DFT results

amorphous In-Ga-Zn oxide (In:Ga:Zn = 3:1:1), O atom (bonded to 1 In and 1 Ga; 2.86 Å from the defect) at an O vacancy (charge +2; the missing O was bonded to 4 In; nearest metals In at 2.2 Å, In at 2.5 Å, In at 2.6 Å, In at 2.7 Å and In at 3.1 Å) by r²SCAN (remark: not checked against measurements; a learned potential made the glass; without the cell's charged background, about 0.2 eV higher per unit of positive charge; with the core hole its sign may differ) => initial-state O 1s core-level shift (CLS) from the mean O binding energy in the defect-free film -0.50 eV, initial-state contribution to the O 1s binding energy shift, referenced to the same atom with no defect present 0.27 eV